In the lab, FeSi (P213) shows a formation enthalpy of -80.33 kJ/mol (298 K).
Q: What does the RPA on formation and cohesion (on r2SCAN's orbitals) give for epsilon-FeSi (space group P213)?
A: The cohesive energy by the RPA is 4.63 eV per atom and the formation energy by the RPA is -0.29 eV per atom.